Computed values

Calculations on a surface Ge atom (bonded to 3 Ge, and to Cl of the adsorbate; 0.6 Å below the adsorbate-free surface's top heavy atom) beside intact adsorbed AlMe2Cl on bare Ge(100), with buckled dimers (p(2×2)) (coverage 0.78 per nm²) with HSE06 ΔSCF on r2SCAN+rVV10 geometries (remark: its lab check passed, but had no case like this; a 3p hole stands in for the 3d one; at best metastable, as a reacted form is lower) yield an EB(Ge 3d5/2) (adsorbate-free surface E_vac = 0, calibrated to one experimental line) of 34.24 eV and a binding energy offset of the germanium 3d5/2 photoemission peak from the substrate's own peak of 0.42 eV.
With HSE06 ΔSCF on r2SCAN+rVV10 geometries, we obtain for a surface Ge atom (bonded to 3 Ge, and to O of the adsorbate; 3.3 Å below the adsorbate-free surface's top heavy atom) beside reacted O3 (split into 2 × O (on Si) and O (on Ge and Si)) on Si0.5Ge0.5(100)-(2×1), with one Cl on each dimer atom (coverage 0.82 per nm²) (remark: one random arrangement of the alloy; a 3p hole stands in for the 3d one; other products may be lower) an EB(Ge 3d5/2) (adsorbate-free surface E_vac = 0, calibrated to one experimental line) of 35.63 eV and a binding energy offset of the germanium 3d5/2 photoemission peak from the substrate's own peak of 0.52 eV.
Calculations on a Ge atom (bonded to 4 Cl, and to 2 O of the surface) of intact adsorbed GeCl4 on OH-terminated amorphous HfO2 (6.7 OH nm⁻²) (adsorbed at a surface density of 0.84 × 10¹⁴ per cm²) with r2SCAN ΔSCF on r2SCAN+rVV10 geometries (remark: its lab check passed, but had no case like this; one small patch, and a learned potential made the glass; a 3p hole stands in for the 3d one; at best metastable, as a reacted form is lower) yield an EB(Ge 3d5/2) (adsorbate-free surface E_vac = 0, calibrated to one experimental line) of 36.50 eV.